A Sc atom occupying a Sr lattice site (Sc_Sr) (12-fold site) in Bi2Sr5O2 (space group P4/mmm) (1 in 20) was studied in DD-r2SCANH (remark: doubtful: the k-mesh, or the interpolation on it, may be too coarse), where its calculated widest gap near the Fermi level equals 0.804 eV, its net spin moment of the cell equals 1 μB and its largest spin moment on one atom equals 0.115 μB. Within hybrid DFT (HSE06), GaInAsSb (space group P-4m2) is found to have a calculated widest gap near the Fermi level of 0.234 eV and a calculated gap between filled and empty levels of 0.234 eV. A neutral vacant Al site (Va_Al) (site 2 of 4) in Al4Ga2N3P3 (space group Cm) (48-atom cell) was studied in DFT (r2SCAN), where its calculated widest gap near the Fermi level equals 0.507 eV and its calculated gap between filled and empty levels equals 0.000 eV. Within hybrid DFT (HSE06), neutral He at an interstitial site (He_i) in IrK2F6 (space group P-3m1) (27-atom cell) is found to have a calculated widest gap near the Fermi level of 2.481 eV, a calculated gap between filled and empty levels of 1.964 eV, a net spin moment of the cell of 3 μB and a largest spin moment on one atom of 0.797 μB.